Calculated properties

Ba4AsPO (Cmcm) by r2SCAN+rVV10 => energy separation between the two highest valence bands 0.00 eV
BaNdAuSe2S (Cmcm) by r2SCAN+rVV10 => energy separation between the two highest valence bands 0.10 eV
KMgInCl4 (P21/m) by r2SCAN+rVV10 => energy separation between the two highest valence bands 0.00 eV
Rb2AuNpO6 (I4/mmm) by r2SCAN => energy separation between the two highest valence bands 0.26 eV
Tl2LaPrS4 (P2/m) by r2SCAN+rVV10 => energy separation between the two highest valence bands 0.49 eV
Ca6Bi3As (P21/c) by r2SCAN+rVV10 => energy separation between the two highest valence bands 0.05 eV
K2Te (Fm-3m) by r2SCAN+rVV10 => energy separation between the two highest valence bands 0.00 eV
RaCN2 (R-3m) by r2SCAN => energy separation between the two highest valence bands 0.00 eV